First-principles data

[LDA] Pb5Sn2S5Se2 (Cm, No. 8), aluminum incorporated on the lead sublattice (site 1 of 5), 1 in every 15 substituted (remark: doubtful: it includes the strain energy of another functional's geometry): substitution energy = -0.1 eV
[r²SCAN+rVV10] double perovskite lanthanum zinc titanate, selenium incorporated on the oxygen sublattice (site 3 of 3), 1 in every 24 substituted: substitution energy = 5.3 eV
[r2SCAN] HfNb2WN2 (P4mm, No. 99), sulfur incorporated on the nitrogen sublattice (next to 4 Hf, 1 Nb and 1 W), 1 in every 8 substituted: substitution energy = 2.4 eV
[r2SCAN] double perovskite Ba2YSbO6, tin incorporated on the antimony sublattice, 1 in every 4 substituted: substitution energy = 2.0 eV
[PBEsol] CrPt9Ga2 (P4/mmm, No. 123), germanium incorporated on the gallium sublattice, 1 in every 8 substituted: substitution energy = 0.7 eV
[r2SCAN] Sc2CuSi3 (Fmmm, No. 69), lutetium incorporated on the scandium sublattice (next to 2 Cu and 10 Si), 1 in every 12 substituted: substitution energy = -0.1 eV
[HSE06] Sr2Cu4AlGe3 (C222, No. 21), palladium incorporated on the copper sublattice (site 3 of 3), 1 in every 12 substituted: substitution energy = -1.4 eV
[SOGGA] Hf6PdAs2 (P31m, No. 157), tantalum incorporated on the hafnium sublattice (4-fold site), 1 in every 18 substituted: substitution energy = 0.6 eV
[LAK] LuTaO4 (C2/m), S substituting for O (next to 1 Lu and 2 Ta), 1 in 24 (remark: doubtful: it includes the strain energy of another functional's geometry): substitution energy = 4.2 eV
[PET-MAD-S 1.6 (machine-learned potential)] Hf2V3Fe (R-3m, No. 166), zirconium incorporated on the hafnium sublattice, 1 in every 8 substituted: substitution energy = 0.1 eV
[HSE06] AcRhH6 (R-3m, No. 166), nickel incorporated on the rhodium sublattice, 1 in every 4 substituted (remark: doubtful: it includes the strain energy of another functional's geometry): substitution energy = 2.2 eV
[r²SCAN+D4] In5GaSe4S2 (P3m1), P substituting for S (site 2 of 2), 1 in 6: substitution energy = 2.1 eV